At the r2SCAN-D4//ωB97X-D3(BJ) level, the gas-phase dissociative electron attachment e⁻ + SiF3(OMe) → SiF3⁻ + OCH3 (remark: not checked against measurements) shows a reaction threshold energy from thermochemistry at 0 K of 2.88 eV.